Calculated properties

crystal & symmetry & system & method & remark & result \\
\hline
low-density non-crystalline InGaZnO$_{4}$ (mass density 4.75 g/cm³) & - & In atom (bonded to 5 O and 1 H; to 6 O without the defect; 1.93 Å from the defect) at an O vacancy holding two H (charge 0; as two H on metals; the missing O was bonded to 1 In and 3 Zn; nearest metals Zn at 1.8 Å, In at 1.9 Å, Zn at 2.0 Å, Zn at 3.2 Å and Zn at 3.2 Å) & r²SCAN & not checked against measurements; a learned potential made the glass; includes a lasting rearrangement of the glass; with the core hole its sign may differ & initial-state indium 1s core-electron binding energy minus its mean value in the film without defects 0.55 eV; initial-state In 1s core-level binding energy shift relative to the same atom in the defect-free structure 0.27 eV \\
monoclinic zirconia & - & substitutional technetium on the zirconium site ($\mathrm{Tc_{Zr}}$), net spin 0 μB at charge +3 and 1 μB at charge +2 & DD-r2SCAN & - & generalised configuration coordinate offset ΔQ between the +3 and +2 charge states 1.93 amu^½ Å; maximum ionic displacement between the +3 and +2 charge states 0.16 Å \\
OCH$_{3}$-terminated α-cristobalite SiO$_{2}$(101) at 4.9 OCH$_{3}$ nm⁻² & - & etch step (*O)3Si(OCH3) + HF(g) → (*O)3SiF + CH3OH(g) (HF replacing OCH3), 1.63 nm² cell & r2SCAN+rVV10 & this method missed its lab check on barriers & E$_{act}$ (adsorbed reactants → TS) 1.19 eV; energy of the transition state with respect to the infinitely separated reactants 0.63 eV; reverse barrier from the adsorbed products 1.35 eV \\
Ru/Si-terminated CsCl-type RuSi(110) precovered with 7.2 Cl per nm², with SiH$_{3}$ adsorbed & - & 0.97 nm² cell & r2SCAN+rVV10//rev-vdW-DF2 & the same calculation in rev-vdW-DF2 missed its lab check on clean surfaces & formation energy relative to SiH$_{4}$(g) and H$_{2}$(g) -0.87 eV; change in E$_{ads}$ with respect to the pristine surface (positive = less strongly bound) 0.59 eV \\
amorphous Ga-Zn mixed oxide with a molar Ga-to-Zn ratio of 2:1 & - & Ga atom (bonded to 4 O; 3.98 Å from the defect) at interstitial H (charge -1; as a hydroxyl; nearest metals Ga at 2.4 Å, Ga at 2.4 Å, Ga at 2.6 Å, Ga at 2.9 Å and Ga at 3.0 Å) & HSE06 on r2SCAN geometries & such values missed their lab check; a learned potential made the glass; metals trap two of the electrons; includes a lasting rearrangement of the glass & ⁷¹Ga C_Q -16.2 MHz \\
amorphous In-Zn mixed oxide with a molar In-to-Zn ratio of 5:1 & - & O atom (bonded to 4 In; 3.18 Å from the defect) at an O vacancy (charge +2; the missing O was bonded to 3 In; nearest metals In at 2.3 Å, In at 2.5 Å, In at 3.0 Å, In at 3.6 Å and In at 3.7 Å) & r²SCAN & not checked against measurements; a learned potential made the glass; includes a lasting rearrangement of the glass; without the cell's charged background, about 0.2 eV higher per unit of positive charge; with the core hole its sign may differ & initial-state oxygen 1s core-electron binding energy minus its mean value in the film without defects -0.17 eV; initial-state O 1s core-level binding energy shift relative to the same atom in the defect-free structure -0.30 eV \\
Rh (rhodium) & Fm-3m & kink in the [011]-oriented step on the (100) surface, unreconstructed, from the vicinal (11 -2 1) surface with kinks 8.0 Å apart and terraces 9.8 Å wide & PBEsol & the same calculation in r2SCAN+rVV10 missed its lab check; not converged with the slab's thickness or the k-mesh & kink formation energy E$_{k}$ 228 meV; mean thermal kink spacing x$_{0}$ (independent-kink estimate, 25 °C) 950 nm; mean thermal kink spacing x$_{0}$ (independent-kink estimate, 200 °C) 36 nm; mean thermal kink spacing x$_{0}$ (independent-kink estimate, 400 °C) 7.0 nm \\
ordered Hf$_{0.5}$Zr$_{0.5}$O$_{2}$ & Pc & pair made of substitutional nitrogen on the oxygen site and substitutional nitrogen on the oxygen site ($\mathrm{N_{O}}$–$\mathrm{N_{O}}$), polar orthorhombic phase, Hf and Zr in alternate (001) planes, charge +3, spin 1/2, on the O site with 2 Hf and 1 Zr at a mean 2.11 Å and the O site with 2 Hf and 2 Zr at a mean 2.19 Å, about C1 symmetry, nucleus: N with 1 N at 1.17 Å, 1 Hf at 2.21 Å and 1 Zr at 2.26 Å, part of the defect, 1.17 Å from the atom with the most spin & PBEsol on HSE06 geometries & - & ¹⁴N isotropic hyperfine coupling constant -1.75 MHz; dipolar hyperfine coupling T of ¹⁴N (A∥ = A$_{iso}$ + 2T) 16.5 MHz; C$_{Q}$(¹⁴N) 4.06 MHz; Voronoi spin population of the atom 0.297 electrons \\
bare Mo(110) & - & band of the in-plane vibration of H bonded to three Mo (mixed with the up-and-down vibration of H bonded to three Mo; 2 modes per cell) at the reacting site after the step NH2* → NH* + H* (earlier: NH2 is adsorbed alone), 1.1 nm² cell & rev-vdW-DF2 & such values missed their lab check in r2SCAN+rVV10; the product may have lower forms & mean harmonic wavenumber weighted by IR intensity 766 1/cm \\
amorphous In-Ga mixed oxide with a molar In-to-Ga ratio of 3:1 & - & In atom (bonded to 4 O; 3.55 Å from the defect) at an O vacancy holding two H (charge 0; as two H on metals; the missing O was bonded to 3 In and 1 Ga; nearest metals Ga at 2.1 Å, In at 2.2 Å, In at 2.2 Å, In at 2.3 Å and In at 3.6 Å) & LAK on r2SCAN geometries & such values missed their lab check, which had only other elements; a learned potential made the glass & C_Q (e²qQ/h) of ¹¹⁵In 210 MHz \\
amorphous Ga-Zn mixed oxide with a molar Ga-to-Zn ratio of 5:1 & - & Zn atom (bonded to 4 O and 1 H; to 5 O without the defect; 2.02 Å from the defect) at interstitial H (charge -1; as H on metal; nearest metals Ga at 1.5 Å, Zn at 2.0 Å, Ga at 3.0 Å, Ga at 3.3 Å and Ga at 3.3 Å) & r²SCAN & not checked against measurements; a learned potential made the glass; usually not the lowest form at this charge; includes a lasting rearrangement of the glass; without the cell's charged background, about 0.2 eV higher per unit of positive charge; with the core hole its sign may differ & initial-state zinc 1s core-electron binding energy minus its mean value in the film without defects -0.09 eV; initial-state Zn 1s core-level binding energy shift relative to the same atom in the defect-free structure 0.00 eV \\
amorphous oxide with a metal composition of In:Ga:Zn = 5:1:3 & - & O atom (bonded to 2 In and 2 Zn; 3.25 Å from the defect) at an O vacancy holding one H (charge +1; as H on metal; the missing O was bonded to 1 In, 1 Ga and 1 Zn; nearest metals Ga at 1.7 Å, Zn at 1.8 Å, In at 2.3 Å, Zn at 3.4 Å and In at 3.5 Å) & r²SCAN & not checked against measurements; a learned potential made the glass; without the cell's charged background, about 0.2 eV higher per unit of positive charge; with the core hole its sign may differ & initial-state oxygen 1s core-electron binding energy minus its mean value in the film without defects 0.41 eV; initial-state O 1s core-level binding energy shift relative to the same atom in the defect-free structure 0.13 eV \\
amorphous In-Zn mixed oxide with a molar In-to-Zn ratio of 1:5 & - & 14 non-hydroxyl O atoms (those within 4 Å of the defect) at interstitial H (charge +1; as a hydroxyl; nearest metals Zn at 2.3 Å, Zn at 2.4 Å, In at 2.5 Å, In at 2.7 Å and Zn at 2.9 Å) & r²SCAN & not checked against measurements; a learned potential made the glass; without the cell's charged background, about 0.2 eV higher per unit of positive charge & average initial-state O 1s BE shift vs. the same atoms in the defect-free cell 0.07 eV \\
first transition state in the aqueous cleavage of the Ta-O bond of TaO(OH)2-OTaO(OH)2 (a cluster model of Ta2O5) by HO2⁻ (keeping its O-O bond) & - & 3 further explicit waters, etchant at 1 mol/L, a path on which the metal first binds the new group; at this point: Ta-O forms & ωB97M-V/SMD//B3LYP-D4 & - & Ta–O(leaving group) Wiberg bond index 0.76 \\
gaseous Sb(OiPr)2 & - & name: diisopropoxoantimony & ωB97M-V//ωB97X-D3(BJ) & not checked against measurements & adiabatic ionization potential 6.72 eV \\
adatom-bearing Fe(110) & - & reaction FeCl2* + CO(g) → FeCl2(CO)* at the added Fe atom (originally bonded to 4 Fe), 1.44 nm² cell & RPBE//r2SCAN+rVV10 & not checked against measurements; a ligand lies nearer to the terrace than to the adatom; a state may be metastable & reaction energy of the ligand's uptake -1.65 eV \\
adsorbed Al(CH$_{3}$)$_{3}$ on the aluminum-terminated (110) surface of Al$_{3}$Ti already bearing 3.6 N(CH$_{3}$)$_{2}$ per square nanometer & - & 1.4 nm² cell & r2SCAN+rVV10//rev-vdW-DF2 & the same calculation in rev-vdW-DF2 missed its lab check on clean surfaces; an adsorbed state may be short-lived; it may split as it lands; it binds differently on the clean surface & change in E$_{ads}$ with respect to the pristine surface (positive = less strongly bound) 0.57 eV \\
orthorhombic (Pca2_1) Hf$_{0.5}$Zr$_{0.5}$O$_{2}$(001) ferroelectric capacitor with Mo(110) electrodes at zero bias & - & 8 cation planes thick, ordered alloy, bcc Mo strained to fit the film, abrupt single-domain model, polarization counted from cubic fluorite, with W in place of the metal of the electrode's first plane at its top interface, at the bottom electrode & r2SCAN+rVV10 & this method missed its lab check; includes any change in the interface's bonding & change in electron barrier height on polarisation reversal (pointing away from the electrode minus towards it) -0.02 eV; effective screening length λ$_{eff}$ -0.001 Å \\
cubic indium oxide & - & substitutional lithium on the indium site ($\mathrm{Li_{In}}$), C2-symmetric In site, charge +1, 1 unpaired electron, no free-carrier scattering, 1e20 defects/cm³ & PBEsol (partly with r2SCAN force constants) + T-matrix and Boltzmann transport & the same calculation in r2SCAN missed its lab check on dopants that give free carriers; the defect's scattering is probably a little low; leaves out scattering by the defect's spin or reorientation & k$_{L}$ (T = 200 K) 12.9 W/m·K; k$_{L}$ (T = 400 K) 7.07 W/m·K; k$_{L}$ (T = 600 K) 5.11 W/m·K \\
reaction Ni(dmap)* → Ni* + dmap* on Al-terminated Ni2Al3(10-11) & - & dmap: 1-dimethylamino-2-propoxide & rev-vdW-DF2 & this method missed its lab check; an earlier saddle may be higher & E$_{TS}$ − E$_{IS}$, with the adsorbed reactant as initial state 0.80 eV \\
reaction Sc(MeCp)3* → Sc(MeCp)2* + (MeCp)* on Al/Sc-terminated Al3Sc(111) precovered with 15.3 Al per nm² & - & 2.03 nm² cell & harmonic transition-state theory on RPBE//rev-vdW-DF2 & the barrier may be too high, as the path starts above the reactants' lowest state; only an estimate, as no saddle converged; may be too fast, as any rise to the separated fragments isn't counted & log10 of the reactive sticking coefficient at 300 °C -19.5 \\
cyclo[CH2CH2CH2CHCHCH] adsorbed on Si/Ti-terminated C54-TiSi2(131) (axes a < b < c) & - & - & RPBE//rev-vdW-DF2 & the same calculation in rev-vdW-DF2 missed its lab check & formation energy relative to CH$_{4}$(g) and H$_{2}$(g) 6.41 eV \\
a shorted capacitor of polar (Pca21) ZrO2 (001) between W(110) electrodes & - & 8 cation planes thick, bcc W strained to fit the film, abrupt single-domain model, polarization counted from cubic fluorite, with 1/2 F added for each outermost cation at its top interface, polarized away from the top interface, at the interface that the polarization points toward & r2SCAN+rVV10 & not checked against measurements & area-normalised count of contacts from film oxygen to electrode tungsten 8.8 per nm²; shortest distance from a film oxygen atom to an electrode tungsten atom 2.00 Å; mean separation of film O and electrode W atoms in contact across the interface 2.09 Å; area-normalised count of contacts from film zirconium to electrode tungsten 28.8 per nm²; shortest distance from a film zirconium atom to an electrode tungsten atom 2.83 Å; mean separation of film Zr and electrode W atoms in contact across the interface 3.25 Å \\
NF$_{3}$ on aminated m-HfO$_{2}$(001) with 3.8 nm⁻² of bridging NH$_{2}$ and 3.8 nm⁻² of bridging OH & - & coverage 0.95 per nm², reacted: split into NF2 (on N) and F (on Hf), 1 F-N bond opened & ωB97M-V//r2SCAN+rVV10 & not checked against measurements; the surface is metastable, as it has a lower form; other products may be lower & reactive adsorption energy E$_{ads}$ vs. gas-phase adsorbate (more negative = stronger binding) -2.85 eV \\